DFT results

Calculations on cubic TmHg (Pm-3m, #221) with r2SCAN yield a bulk modulus of 80 GPa.
Calculations on Sr2Cu4GeP3 (P-4m2) with r2SCAN yield a colour CIELAB (L*) of 65, a colour CIELAB (a*) of 10, a colour CIELAB (b*) of 1 and a colour CIELAB (C*) of 10.
Calculations on chalcopyrite silver gallium disulfide with r2SCAN yield a mean electron mass of 0.19 electron masses.
With r2SCAN, we obtain for monoclinic Rb2K2IrO4 (C2/m, #12) an energy of formation of -1.36 eV per atom.